Calculated properties

AgHf2In in P4/mmm, #123 | PET-OMat-S (machine-learned potential) | C44: 65.99 GPa | ν (Hill average): 0.329 | aggregate compressional wave velocity VP: 3.701 km/s | speed of sound (shear waves, polycrystal): 1.870 km/s | Debye temperature from elastic wave velocities: 227.8 K
B2NP in P3m1, #156 | PET-OMAD-S (machine-learned potential) | E_form: -0.35 eV atom⁻¹
AsB2N in P-4m2, #115, +1% biaxial strain in the (001) plane | HSE | average volume per atom: 9.6 Å³ per atom
In3N2P in P3m1 | r2SCAN+D4 | electronic density of states near the Fermi level (within about 0.4 eV): 0.063 states/eV per atom